Simulation summary

| Crystal | Symmetry | Functional | Result |
|---|---|---|---|
| Cu$_3$SnF$_8$ | No. 21 | r2SCAN+U | plasma frequency 0.49 eV; rms Fermi velocity 0.66 ×10⁵ m/s; resistivity times mean free path 163 ×10⁻¹⁶ Ω m²; lowest plasma frequency 0.13 eV; highest plasma frequency 0.68 eV; resistivity times mean free path along best axis 93.9 ×10⁻¹⁶ Ω m² |
| Y2Cu4GaAl3 | P-4m2 | DFT (r2SCAN) | plasma frequency 5.66 eV; rms Fermi velocity 6.93 ×10⁵ m/s; resistivity times mean free path 11.1 ×10⁻¹⁶ Ω m²; lowest plasma frequency 4.91 eV; highest plasma frequency 6.00 eV; resistivity times mean free path along best axis 9.71 ×10⁻¹⁶ Ω m² |
| CaPd$_2$Zn$_2$ | No. 139 | DFT (r2SCAN) | plasma frequency 4.64 eV; rms Fermi velocity 6.55 ×10⁵ m/s; resistivity times mean free path 16.7 ×10⁻¹⁶ Ω m²; lowest plasma frequency 3.63 eV; highest plasma frequency 5.07 eV; resistivity times mean free path along best axis 15.1 ×10⁻¹⁶ Ω m² |
| Y$_3$Pd$_7$P$_4$ | No. 12 | DFT (r2SCAN) | plasma frequency 2.54 eV; rms Fermi velocity 2.70 ×10⁵ m/s; resistivity times mean free path 23.1 ×10⁻¹⁶ Ω m²; lowest plasma frequency 2.09 eV; highest plasma frequency 2.92 eV; resistivity times mean free path along best axis 18.1 ×10⁻¹⁶ Ω m² |
| Zr$_4$Ir$_2$In$_5$ | No. 10 | DFT (r2SCAN) | plasma frequency 3.40 eV; rms Fermi velocity 5.20 ×10⁵ m/s; resistivity times mean free path 23.2 ×10⁻¹⁶ Ω m²; lowest plasma frequency 2.13 eV; highest plasma frequency 4.55 eV; resistivity times mean free path along best axis 13.7 ×10⁻¹⁶ Ω m² |
| Ca$_2$RuGa$_6$ | No. 164 | DFT (r2SCAN) | plasma frequency 3.80 eV; rms Fermi velocity 6.00 ×10⁵ m/s; resistivity times mean free path 21.4 ×10⁻¹⁶ Ω m²; lowest plasma frequency 3.69 eV; highest plasma frequency 4.03 eV; resistivity times mean free path along best axis 18.4 ×10⁻¹⁶ Ω m² |
| AgIrO4 | P-1 | DFT (r2SCAN) | plasma frequency 0.99 eV; rms Fermi velocity 1.38 ×10⁵ m/s; resistivity times mean free path 76.8 ×10⁻¹⁶ Ω m²; lowest plasma frequency 0.70 eV; highest plasma frequency 1.22 eV; resistivity times mean free path along best axis 52.0 ×10⁻¹⁶ Ω m² |
| La$_3$Th$_2$UN$_6$ | No. 12 | DFT (r2SCAN) | plasma frequency 2.55 eV; rms Fermi velocity 3.56 ×10⁵ m/s; resistivity times mean free path 29.0 ×10⁻¹⁶ Ω m²; lowest plasma frequency 2.27 eV; highest plasma frequency 2.78 eV; resistivity times mean free path along best axis 25.5 ×10⁻¹⁶ Ω m² |
| Sc$_3$RuZn$_2$ | No. 123 | DFT (r2SCAN) | plasma frequency 5.12 eV; rms Fermi velocity 5.44 ×10⁵ m/s; resistivity times mean free path 10.6 ×10⁻¹⁶ Ω m²; lowest plasma frequency 5.06 eV; highest plasma frequency 5.23 eV; resistivity times mean free path along best axis 10.5 ×10⁻¹⁶ Ω m² |
| WRh$_2$Cu | No. 59 | DFT (r2SCAN) | plasma frequency 4.41 eV; rms Fermi velocity 4.98 ×10⁵ m/s; resistivity times mean free path 13.3 ×10⁻¹⁶ Ω m²; lowest plasma frequency 3.23 eV; highest plasma frequency 5.10 eV; resistivity times mean free path along best axis 9.95 ×10⁻¹⁶ Ω m² |
| Sc2InC | P63/mmc | DFT (r2SCAN) | plasma frequency 4.03 eV; rms Fermi velocity 6.59 ×10⁵ m/s; resistivity times mean free path 25.8 ×10⁻¹⁶ Ω m²; lowest plasma frequency 0.62 eV; highest plasma frequency 4.92 eV; resistivity times mean free path along best axis 17.5 ×10⁻¹⁶ Ω m² |
| Ba$_2$PtIrN$_2$ | No. 47 | DFT (r2SCAN) | plasma frequency 4.69 eV; rms Fermi velocity 7.86 ×10⁵ m/s; resistivity times mean free path 18.0 ×10⁻¹⁶ Ω m²; lowest plasma frequency 1.71 eV; highest plasma frequency 5.85 eV; resistivity times mean free path along best axis 12.5 ×10⁻¹⁶ Ω m² |
| Ba$_4$GaNb$_3$O$_{12}$ | No. 229 | DFT (r2SCAN) | plasma frequency 1.91 eV; rms Fermi velocity 2.71 ×10⁵ m/s; resistivity times mean free path 39.5 ×10⁻¹⁶ Ω m²; spin polarisation of current 98 % |
| Hf4Cr2In5 | P2/m | DFT (r2SCAN) | plasma frequency 2.83 eV; rms Fermi velocity 4.27 ×10⁵ m/s; resistivity times mean free path 29.2 ×10⁻¹⁶ Ω m²; lowest plasma frequency 1.77 eV; highest plasma frequency 4.09 eV; resistivity times mean free path along best axis 15.2 ×10⁻¹⁶ Ω m² |
| YMg$_4$Zn | No. 51 | DFT (r2SCAN) | plasma frequency 3.89 eV; rms Fermi velocity 5.76 ×10⁵ m/s; resistivity times mean free path 19.6 ×10⁻¹⁶ Ω m²; lowest plasma frequency 3.13 eV; highest plasma frequency 4.48 eV; resistivity times mean free path along best axis 15.8 ×10⁻¹⁶ Ω m² |
| Ir$_6$ZnGa$_5$ | No. 71 | DFT (r2SCAN) | plasma frequency 5.03 eV; rms Fermi velocity 9.82 ×10⁵ m/s; resistivity times mean free path 21.4 ×10⁻¹⁶ Ω m²; lowest plasma frequency 4.97 eV; highest plasma frequency 5.10 eV; resistivity times mean free path along best axis 21.1 ×10⁻¹⁶ Ω m² |
| ScI$_2$ | No. 186 | r2SCAN+rVV10 | plasma frequency 2.78 eV; rms Fermi velocity 3.51 ×10⁵ m/s; resistivity times mean free path 24.2 ×10⁻¹⁶ Ω m²; lowest plasma frequency 0.44 eV; highest plasma frequency 3.39 eV; resistivity times mean free path along best axis 16.5 ×10⁻¹⁶ Ω m² |
| Er$_3$Fe$_4$Ge$_4$ | No. 71 | DFT (r2SCAN) | plasma frequency 1.66 eV; rms Fermi velocity 1.81 ×10⁵ m/s; resistivity times mean free path 35.2 ×10⁻¹⁶ Ω m²; lowest plasma frequency 1.34 eV; highest plasma frequency 1.96 eV; resistivity times mean free path along best axis 27.3 ×10⁻¹⁶ Ω m² |
| Co2Te3 | R-3c | DFT (r2SCAN) | plasma frequency 2.68 eV; rms Fermi velocity 4.56 ×10⁵ m/s; resistivity times mean free path 35.8 ×10⁻¹⁶ Ω m²; lowest plasma frequency 2.36 eV; highest plasma frequency 3.21 eV; resistivity times mean free path along best axis 28.1 ×10⁻¹⁶ Ω m² |
| Sr$_3$Pt$_3$Zn | No. 63 | DFT (r2SCAN) | plasma frequency 3.26 eV; rms Fermi velocity 5.04 ×10⁵ m/s; resistivity times mean free path 24.8 ×10⁻¹⁶ Ω m²; lowest plasma frequency 2.85 eV; highest plasma frequency 3.44 eV; resistivity times mean free path along best axis 21.7 ×10⁻¹⁶ Ω m² |
| ThNiAl$_4$Si$_2$ | No. 123 | DFT (r2SCAN) | plasma frequency 4.57 eV; rms Fermi velocity 5.49 ×10⁵ m/s; resistivity times mean free path 13.6 ×10⁻¹⁶ Ω m²; lowest plasma frequency 4.04 eV; highest plasma frequency 5.49 eV; resistivity times mean free path along best axis 9.47 ×10⁻¹⁶ Ω m² |
| SrMgCuZn$_2$ | No. 44 | DFT (r2SCAN) | plasma frequency 6.03 eV; rms Fermi velocity 7.37 ×10⁵ m/s; resistivity times mean free path 10.7 ×10⁻¹⁶ Ω m²; lowest plasma frequency 5.72 eV; highest plasma frequency 6.24 eV; resistivity times mean free path along best axis 9.70 ×10⁻¹⁶ Ω m² |
| Sc$_2$ZrZnC | No. 123 | DFT (r2SCAN) | plasma frequency 1.95 eV; rms Fermi velocity 2.57 ×10⁵ m/s; resistivity times mean free path 35.5 ×10⁻¹⁶ Ω m²; lowest plasma frequency 1.86 eV; highest plasma frequency 2.10 eV; resistivity times mean free path along best axis 31.5 ×10⁻¹⁶ Ω m² |
| Ag4AuBi | Pmma | DFT (r2SCAN) | plasma frequency 5.11 eV; rms Fermi velocity 9.34 ×10⁵ m/s; resistivity times mean free path 18.3 ×10⁻¹⁶ Ω m²; lowest plasma frequency 4.54 eV; highest plasma frequency 5.77 eV; resistivity times mean free path along best axis 14.3 ×10⁻¹⁶ Ω m² |